oxygen vacancy in amorphous indium–gallium–tin oxide (In:Ga:Sn atomic ratio 4:1:1), electron chemical potential at the CBM, ½O2 as the reservoir by DD-PBE0 (remark: a learned potential made the glass; not checked against measurements) → standard deviation over sites of the formation energy (charge +2) 0.76 eV
C adatom on the mixed Si/Ti-terminated TiSi(210) surface, axes b < c < a, 1.0 C atoms/nm², most stable site by RPBE on rescaled rev-vdW-DF2 geometries (remark: the same calculation in rev-vdW-DF2 missed its lab check on pure metals) → adsorption energy (C taken from gaseous CH4 minus 2 H2, negative if exothermic) 2.58 eV
Ga vacancy near the HfO2/GaN(0001) interface, GaN side of interface 1, the Ga-face (0001) of GaN facing HfO2, 0.9 Å in, 3 N and 1 O neighbours by HISS (remark: one site in one model; the defect moves or rebonds away from this site; includes a wider rearrangement of the stack; not converged with the cell's size; the same calculation in HSE06 missed its lab check) → effective correlation energy U (charge +3) 1.02 eV, effective correlation energy U (charge +2) -0.56 eV, effective correlation energy U (charge +1) 1.38 eV, effective correlation energy U (charge 0) -1.45 eV
amorphous In-Ga-Zn oxide (In:Ga:Zn = 2:1:3), O atom (bonded to 3 In at 2.09 to 2.14 Å), defect-free, quenched sample 6 by r²SCAN (remark: such values missed their lab check; a learned potential made the glass) → quadrupole coupling C_Q of ¹⁷O 5.21 MHz, field-gradient asymmetry η 0.31
tetragonal ZrO2, Al dopant on a Zr site, using elemental reference phases for the atomic chemical potentials by HSE06 (remark: a hybrid suits this metal reservoir poorly; not checked against measurements) → formation energy with Fermi level at valence band top (charge +3) -0.15 eV
amorphous Si3N4 slab terminated by NH2 (4.3 nm⁻²) and NH (4.3 nm⁻²), C atom (in a molecule with no bond to the surface; bonded to N and 2 C) of intact adsorbed aniline, adsorption density 0.86 nm⁻² by HSE06 ΔSCF on r2SCAN+rVV10 geometries (remark: not checked against measurements; one small patch, and a learned potential made the glass; the surface is metastable, as it has a lower form) → core-level C 1s binding-energy shift (relative to C bonded to N and 2 C in gaseous aniline) -1.42 eV
H-terminated Ge(110) (one H per top Ge atom) with 2.9 HCl per nm² adsorbed, removal of one surface atom as GeHCl2(g), surface unit cell of 1.36 nm² by RPBE//r2SCAN+rVV10 (remark: not checked against measurements; a rebuilt layer, which a real surface needn't reach; an upper bound) → removal energy (at the easiest site found, with any ligands taken from the surface) 1.90 eV
W (No. 229), random distribution of Ti on the W sublattice, defect-to-lattice-site ratio 3.0:100, frozen ions, orientationally averaged by r2SCAN + Kubo-Greenwood on PBEsol geometries (remark: the extrapolation to zero broadening is over 20% unsure; spin-orbit coupling, which is left out, would probably raise it) → residual resistivity 3.2 μΩ cm, residual resistivity per defect concentration 1.1 μΩ cm per % of sites
Ga2O3 (amorphous), Ga atom (bonded to 5 O; 3.13 Å from the defect) at an O vacancy holding two H (charge +2; as one H on metal and a hydroxyl; the missing O was bonded to 3 Ga; nearest metals Ga at 1.8 Å, Ga at 1.8 Å, Ga at 2.3 Å, Ga at 2.9 Å and Ga at 3.3 Å) by LAK on r2SCAN geometries (remark: such values missed their lab check; a learned potential made the glass) → quadrupole coupling C_Q of ⁷¹Ga -18.0 MHz
Sc on Hf's site near the interface of amorphous HfO2 on amorphous InGaZn4O7, 0.7 Å into the amorphous HfO2 from interface 1, at a site bonded to 5 O by HISS (remark: one site in one model; shallow levels aren't counted) → stable charge with the Fermi level at the VBM of amorphous InGaZn4O7 1 e, stable charge with the Fermi level at the CBM of amorphous InGaZn4O7 -1 e
HfO2 (Pca21), Y on Hf's site next to Y on Hf's site, charge -1, spin 1/2, about C1 symmetry, nucleus: Hf with 7 O at 2.05 to 2.21 Å, 2.15 Å from the atom with the most spin by PBEsol on HSE06 geometries (remark: this charge is never the stable one; the electron may be partly the host's own; the isotropic part lacks core polarization) → isotropic ¹⁷⁷Hf hyperfine coupling a -15.2 MHz, axial ¹⁷⁷Hf hyperfine coupling b (A∥ = a + 2b) 0.43 MHz
Si–O bond cleavage in Si(OSiH3)(OH)F-OSiH3 (SiO2 cluster model) by two HF molecules in aqueous solution, associative route in 1 M pre-associated etchant with 3 extra explicit solvent waters by B3LYP-D4/C-PCM (remark: this method missed its lab check) → Gibbs energy rise at 25 °C (between the two points that set ωB97M-V's barrier) 55.9 kJ/mol
amorphous SiO2 with 1.4 free OH per nm², ligand transfer O* + TaF5 → O-TaF4* + F*, which hands F to a top Si atom (originally bonded to 4 O), 1.45 nm² cell by HSE06-D3(BJ)//r2SCAN+rVV10 (remark: not checked against measurements; one patch of a glass that a learned potential made; other bonds change too; the site is in a strained three-membered ring; the surface is metastable, as it has a lower form) → reaction energy (from the separated reactants to the product) -2.19 eV
Ge (Fd-3m) with V on 1.56% of the Ge sites (6.8×10²⁰ cm⁻³), periodic array of neutral dopants, at the undoped r2SCAN lattice, no spin-orbit coupling, conduction band edge taken at L by TASK on r2SCAN geometries (remark: the same calculation in HSE06 missed its lab check) → rise of the absorption edge 0.651 eV, optical effective mass of the holes 0.345 m_e, unscreened plasma energy 1.65 eV
attack of two HF on the B–O bond of BF2-OSi(OH)3 (borosilicate glass cluster model) in water, associative route in 1 M pre-associated etchant with 3 extra explicit solvent waters by B3LYP-D4/C-PCM (remark: this method missed its lab check; rough, as its top isn't a saddle) → Gibbs energy rise at 25 °C (between the two points that set ωB97M-V's barrier) 90.0 kJ/mol
bare GaN(10-10) surface, ordered monolayer of the phosphonic acid C11H23O3P (R-PO(OH)2 → RPO3H* + H*, R = undec-10-enyl, H* on a surface anion), 2-molecule cell, 4.06 molecules/nm² by rev-vdW-DF2 (remark: this kind of calculation missed its lab check; such tilts were far too large; protons moved, so the layer isn't quite the equation's product) → mean tilt of the tails from the surface normal 43 degrees
Ni at the Σ3(111)[1-10] coherent twin boundary in fcc Cu, Cu-site substitution, solute areal density 1.51 nm⁻² by r²SCAN (remark: the solute's site lies off the boundary plane) → shortest Ni-Cu distance 2.51 Å, Bader charge of the Ni solute -0.08 e, expansion normal to the boundary, relative to the clean one -0.01 Å
gas-phase ion-pair formation e⁻ + SiI(NMe2) → SiI⁻ + NMe2⁺ (rearranged) + e⁻ by PBE0-D3(BJ)//ωB97X-D3(BJ) (remark: not checked against measurements) → thermochemical threshold energy at 0 K 8.09 eV
Si(NH2)2(OH)-NHSiH3 + HF reaction in water (Si–N bond breaking, silicon nitride cluster model), with 6 extra explicit water molecules and 1 M etchant, via an associative route by r2SCAN-D4/SMD//B3LYP-D4 (remark: this method missed its lab check; in ωB97M-V/SMD it lies below a neighboring minimum, so is no barrier from that side) → Gibbs energy of the sixth transition state relative to the separated reactants (H transfer, 25 °C) -49.8 kJ/mol
gaseous TiCl3(hmds)⁻, doublet, anion of: (bis(trimethylsilyl)amido)trichlorotitanium by ωB97X-D3(BJ) → Ti-Cl distance (center to ligand) 2.313 Å, Ti-N distance 1.945 Å, smallest Cl-Ti-Cl angle 103 degrees, largest Cl-Ti-Cl angle 120 degrees, smallest Cl-Ti-N angle 104 degrees, largest Cl-Ti-N angle 118 degrees
the gas-phase ion-pair formation e⁻ + SbH(NEtMe)2 → Sb(NEtMe)2⁺ + H⁻ + e⁻ by ωB97M-V//ωB97X-D3(BJ) (remark: not checked against measurements) → thermochemical threshold energy at 0 K 7.90 eV
perovskite SrTiO3 with 2 Na for Sr and 2 Nb for Ti in 8 formula units, one quasi-random cell, stress-free, space group P1, pseudocubic axes a ≤ b ≤ c by PBEsol on r2SCAN+rVV10 geometries (remark: this method missed its lab check; functionals give different space groups) → optical permittivity along a 6.04, optical permittivity along b 5.83, optical permittivity along c 5.99
solid C4HF10Sb (SMILES FC(F)(F)[C](F)(F)[SbH][C](F)(F)C(F)(F)F), P21/c molecular crystal, primitive cell of 4 formula units, disorder represented by an ordered model by r2SCAN-D4//rev-vdW-DF2 (remark: the same calculation in rev-vdW-DF2 missed its lab check on differences between like compounds; melting and decomposition are ignored) → log10 of the vapor pressure in Pa (-100 °C) -1.5, log10 of the vapor pressure in Pa (-50 °C) 2.4, log10 of the vapor pressure in Pa (0 °C) 4.8, log10 of the vapor pressure in Pa (25 °C) 5.7, sublimation temperature at a vapor pressure of 1 Torr 219 K
breaking of the Si-Ge bond in a cluster model of SiGe, Si(GeH3)(OH)2-GeH3, on reaction with HF in the aqueous phase, 1 explicit waters beyond the reactants, c(etchant) = 1 mol/L, associative by LC-ωPBE-D3(BJ)/SMD//B3LYP-D4 (remark: this method missed its lab check; ωB97M-V's barriers for Ge and SiGe are far above those from measured etch rates) → Gibbs energy barrier at 25 °C (largest rise from the reactants or any minimum reached first) 93.8 kJ/mol, log10 of the Eyring rate per bond in s⁻¹ (25 °C, 1 mol/L of etchant) -3.6